Simulation summary

| Compound | Symmetry | System | Functional | Energy difference ΔE with respect to the unstrained lattice [meV atom⁻¹] | Uniaxial normal stress (compression negative) [GPa] |
|---|---|---|---|---|---|
| rhombohedral S3TeZn4 | R3m | -3% axial strain in the [0001] direction | r2SCAN | 6.950 | -3.380 |